Calculated properties

r2SCAN run on Y₃Ni₇Ge₄ in No. 12 finished: unscreened plasma energy of free electrons = 2.91 eV, least unscreened plasma energy over polarisations = 2.33 eV, lowest plasmon = 16.29 eV, plasmonic quality −ε1/ε2 at 633 nm = 0.11, sunlight absorbed by an opaque piece = 42 %, daylight through a 10 nm film = 28 %
r2SCAN run on ZrNi₂ in No. 63 finished: unscreened plasma energy of free electrons = 3.78 eV, least unscreened plasma energy over polarisations = 2.97 eV, lowest plasmon = 15.89 eV, plasmonic quality −ε1/ε2 at 633 nm = 0.17, sunlight absorbed by an opaque piece = 36 %, daylight through a 10 nm film = 19 %
r2SCAN run on Sr₂Rh₄InGa₃ in No. 115 finished: unscreened plasma energy of free electrons = 3.43 eV, least unscreened plasma energy over polarisations = 2.44 eV, lowest plasmon = 12.45 eV, plasmonic quality −ε1/ε2 at 633 nm = 0.41, sunlight absorbed by an opaque piece = 37 %, daylight through a 10 nm film = 29 %
r2SCAN run on Pd₄Cu₃Zn in No. 139 finished: unscreened plasma energy of free electrons = 5.72 eV, plasmonic quality −ε1/ε2 at 633 nm = 0.39, sunlight absorbed by an opaque piece = 37 %, daylight through a 10 nm film = 25 %, width of hyperbolic range = 0.00 eV, mean interband ε2 from 800 to 2500 nm = 24
r2SCAN run on ZrRuZn₂ in No. 59 finished: unscreened plasma energy of free electrons = 4.07 eV, least unscreened plasma energy over polarisations = 3.64 eV, lowest plasmon = 15.23 eV, sunlight absorbed by an opaque piece = 44 %, daylight through a 10 nm film = 19 %, width of hyperbolic range = 0.00 eV
r2SCAN run on Mg₄Pt₂InGa in No. 187 finished: unscreened plasma energy of free electrons = 5.52 eV, least unscreened plasma energy over polarisations = 3.65 eV, lowest plasmon = 13.80 eV, sunlight absorbed by an opaque piece = 41 %, daylight through a 10 nm film = 26 %, width of hyperbolic range = 0.24 eV
r2SCAN run on Nb4CoP in P4/mcc finished: unscreened plasma energy of free electrons = 2.45 eV, least unscreened plasma energy over polarisations = 2.29 eV, lowest plasmon = 20.38 eV, sunlight absorbed by an opaque piece = 39 %, daylight through a 10 nm film = 12 %, width of hyperbolic range = 0.00 eV
r2SCAN run on Sr₂Ag₄Sn₃Ge in No. 115 finished: unscreened plasma energy of free electrons = 5.08 eV, least unscreened plasma energy over polarisations = 4.37 eV, lowest plasmon = 11.71 eV, plasmonic quality −ε1/ε2 at 633 nm = 1.1, sunlight absorbed by an opaque piece = 35 %, daylight through a 10 nm film = 54 %